{"compound": "MoN", "space_group": "P6_3/mmc", "system": "H_i⁰ center, 32-atom supercell", "method": "DFT (PBEsol)", "DOS near EF (about ±0.4 eV) [states/eV per atom]": 0.390}
{"compound": "Ni2ZnGe", "space_group": "Fm-3m", "system": "V_Ni⁰ center, 32-atom supercell", "method": "r2SCAN meta-GGA", "average outward displacement of the defect's nearest neighbors [Å]": -0.073, "largest displacement of a host atom [Å]": 0.137}
{"compound": "2H-SnS2", "space_group": "P-3m1", "system": "sheet, 4 layers", "method": "LAK", "IP [eV]": 7.08, "lab value": "SnS2 (P-3m1): ionisation energy 6.44 eV (single crystal, 300 K, slight surface contamination, possible band bending, XPS)"}
{"compound": "rock-salt PbSe", "space_group": "Fm-3m", "system": "(001) surface, 15.4 Å film", "method": "r2SCAN meta-GGA", "electron affinity [eV]": 3.62, "lab value": "PbSe (Fm-3m): electron affinity 4.2 eV"}
{"compound": "GaScN2(11-20) surface", "space_group": "R3m", "system": "9.9 Å thick film", "method": "r2SCAN meta-GGA", "remark": "doubtful: it includes the strain energy of another functional's geometry", "surface energy σ [J/m^2]": 1.48}
{"compound": "TiSeTe", "space_group": "P3m1", "system": "sheet, 5 layers", "method": "rev-vdW-DF2", "DOS near EF (about ±0.2 eV) [states/eV per atom]": 0.384}
{"compound": "GaSe", "space_group": "P-6m2", "system": "two-dimensional crystal, layer count 4", "method": "PBE+D3(BJ)", "mean nearest-neighbour distance [Å]": 2.467, "distance between the outermost atomic planes [Å]": 28.65, "average spacing between adjacent layers [Å]": 7.940}
{"compound": "HfTiO4(010) surface", "space_group": "P2_12_12", "system": "5.1 Å thick film", "method": "TPSS", "remark": "doubtful: it includes the strain energy of another functional's geometry", "surface energy σ [J/m^2]": 1.14}
{"compound": "Zn3HgCd4Te8", "space_group": "C2", "method": "PBEsol+D3(BJ)", "remark": "doubtful: it includes the strain energy of another functional's geometry", "formation energy referenced to the I-42d phases of ZnCdTe2 and HgCdTe2 [meV per atom]": 2.550}
{"compound": "GeSi5C2", "space_group": "R3m", "system": "(11-20) surface, 6.5 Å film", "method": "DFT (PBEsol)", "electron affinity [eV]": 4.54}
{"compound": "Z-phase NbCrN(100) surface", "system": "7.5 Å thick film", "method": "r2SCAN meta-GGA", "remark": "doubtful: the cells may be in different spin or electronic states, so their differences needn't come from the stated change", "DOS near EF (about ±0.2 eV) [states/eV per atom]": 0.482}
{"compound": "baddeleyite-type TiO2(001) surface", "system": "12.3 Å thick film", "method": "r2SCAN meta-GGA", "electron affinity [eV]": 4.91, "lab value": "TiO2 (rutile, P42/mnm): electron affinity 3.9 eV (approximate)"}